{"formula": "theta-TaN", "sg": "P-6m2", "case": "Co on Ta's site next to a vacancy of Ta, in the lowest form on its migration path", "xc": "GGA-PBEsol", "remark": "a rival form or path lies close; a doubtful electronic state; not checked against measurements", "minimum principal component of the elastic dipole tensor (positive = expansive) [eV]": -32.9, "second-largest principal component of the elastic dipole tensor (positive if the defect expands the lattice) [eV]": -9.4, "elastic dipole tensor, max. principal value (> 0 for expansion) [eV]": -6.3}
{"formula": "m-ZrO₂", "case": "La_Zr-Nb_Zr complex, ground-state configuration in each charge state", "xc": "HSE", "remark": "the supercell may bias an open shell's anisotropy; not checked against measurements", "algebraically smallest eigenvalue of Pij, the elastic dipole tensor, in the -1 charge state with EF at the valence-band edge (positive if the crystal expands) [eV]": 9.0, "intermediate principal component of the defect elastic dipole in charge state -1, Fermi energy at the valence-band maximum, positive for a defect that expands the host [eV]": 15.1, "elastic dipole tensor, max. principal value (q = -1, EF at VBM, > 0 for expansion) [eV]": 19.5}
{"formula": "Si", "case": "Bi_Si-Vac_Si complex, ground-state configuration in each charge state", "xc": "DD-r²SCAN", "remark": "the spin is unsure", "algebraically smallest eigenvalue of Pij, the elastic dipole tensor, in the -1 charge state with EF at the valence-band edge (positive if the crystal expands) [eV]": -0.9, "intermediate principal component of the defect elastic dipole in charge state -1, Fermi energy at the valence-band maximum, positive for a defect that expands the host [eV]": -0.9, "elastic dipole tensor, max. principal value (q = -1, EF at VBM, > 0 for expansion) [eV]": 0.0}
{"formula": "monoclinic HfO₂", "sg": "P2₁/c", "case": "C_O-La_Hf complex, ground-state configuration in each charge state", "xc": "DD-r²SCAN", "remark": "the supercell may bias an open shell's anisotropy; not checked against measurements", "algebraically smallest eigenvalue of Pij, the elastic dipole tensor, in the -2 charge state with EF at the valence-band edge (positive if the crystal expands) [eV]": 22.8, "intermediate principal component of the defect elastic dipole in charge state -2, Fermi energy at the valence-band maximum, positive for a defect that expands the host [eV]": 29.0, "elastic dipole tensor, max. principal value (q = -2, EF at VBM, > 0 for expansion) [eV]": 37.1}
{"formula": "wurtzite GaN", "sg": "P63mc", "case": "Be on Ga's site next to a vacancy of N, in its lowest form at each charge", "xc": "HSE", "remark": "not checked against measurements", "algebraically smallest eigenvalue of Pij, the elastic dipole tensor, in the +2 charge state with EF at the valence-band edge (positive if the crystal expands) [eV]": -1.4, "intermediate principal component of the defect elastic dipole in charge state +2, Fermi energy at the valence-band maximum, positive for a defect that expands the host [eV]": 4.8, "elastic dipole tensor, max. principal value (q = +2, EF at VBM, > 0 for expansion) [eV]": 9.0}
{"formula": "tetragonal rutile SnO₂", "case": "Al_Sn-Sb_Sn complex, ground-state configuration in each charge state", "xc": "r²SCAN", "remark": "not checked against measurements", "lowest principal elastic dipole moment at charge 0 (positive sign: defect expands the lattice) [eV]": -18.5, "P2 (q = 0), elastic dipole tensor eigenvalue with P1 ≤ P2 ≤ P3 (positive for expansion) [eV]": -14.3, "maximum eigenvalue of the elastic dipole tensor Pij for q = 0 (positive = expansive) [eV]": -10.9}
{"formula": "4H-SiC", "case": "Nᵢ-Nᵢ complex, ground-state configuration in each charge state", "xc": "r²SCAN", "remark": "not checked against measurements", "algebraically smallest eigenvalue of Pij, the elastic dipole tensor, in the -2 charge state with EF at the valence-band edge (positive if the crystal expands) [eV]": 16.3, "intermediate principal component of the defect elastic dipole in charge state -2, Fermi energy at the valence-band maximum, positive for a defect that expands the host [eV]": 19.8, "elastic dipole tensor, max. principal value (q = -2, EF at VBM, > 0 for expansion) [eV]": 46.4}
{"formula": "zinc-blende GaAs", "sg": "F-43m", "case": "Ga on As's site next to O on As's site, in its lowest form at each charge", "xc": "HSE", "remark": "the spin is unsure", "algebraically smallest eigenvalue of Pij, the elastic dipole tensor, in the +1 charge state with EF at the valence-band edge (positive if the crystal expands) [eV]": -11.7, "intermediate principal component of the defect elastic dipole in charge state +1, Fermi energy at the valence-band maximum, positive for a defect that expands the host [eV]": -5.1, "elastic dipole tensor, max. principal value (q = +1, EF at VBM, > 0 for expansion) [eV]": 9.3}
{"formula": "α-quartz SiO2", "sg": "P3221", "case": "Al on Si's site next to interstitial H, in its lowest form at each charge", "xc": "HSEsol", "remark": "the supercell may bias an open shell's anisotropy; not checked against measurements", "algebraically smallest eigenvalue of Pij, the elastic dipole tensor, in the +1 charge state with EF at the valence-band edge (positive if the crystal expands) [eV]": -2.5, "intermediate principal component of the defect elastic dipole in charge state +1, Fermi energy at the valence-band maximum, positive for a defect that expands the host [eV]": 3.5, "elastic dipole tensor, max. principal value (q = +1, EF at VBM, > 0 for expansion) [eV]": 5.9}
{"formula": "alpha-Al₂O₃", "sg": "R3̄c", "case": "Mg_Al-Zn_Al complex, ground-state configuration in each charge state", "xc": "DD-r²SCAN", "remark": "the supercell may bias an open shell's anisotropy; not checked against measurements", "algebraically smallest eigenvalue of Pij, the elastic dipole tensor, in the -1 charge state with EF at the valence-band edge (positive if the crystal expands) [eV]": 8.4, "intermediate principal component of the defect elastic dipole in charge state -1, Fermi energy at the valence-band maximum, positive for a defect that expands the host [eV]": 20.4, "elastic dipole tensor, max. principal value (q = -1, EF at VBM, > 0 for expansion) [eV]": 22.1}
{"formula": "ZnO", "case": "Pt_Zn, ground-state configuration in each charge state", "xc": "r²SCAN", "remark": "the spin is unsure; not checked against measurements", "lowest principal elastic dipole moment at charge 0 (positive sign: defect expands the lattice) [eV]": 1.7, "P2 (q = 0), elastic dipole tensor eigenvalue with P1 ≤ P2 ≤ P3 (positive for expansion) [eV]": 7.4, "maximum eigenvalue of the elastic dipole tensor Pij for q = 0 (positive = expansive) [eV]": 14.3}
{"formula": "cubic Y₂O₃", "case": "N_O-N_O complex, ground-state configuration in each charge state", "xc": "DD-r²SCAN", "remark": "depends on the cell's size; not checked against measurements", "algebraically smallest eigenvalue of Pij, the elastic dipole tensor, in the +4 charge state with EF at the valence-band edge (positive if the crystal expands) [eV]": 7.5, "intermediate principal component of the defect elastic dipole in charge state +4, Fermi energy at the valence-band maximum, positive for a defect that expands the host [eV]": 15.3, "elastic dipole tensor, max. principal value (q = +4, EF at VBM, > 0 for expansion) [eV]": 20.0}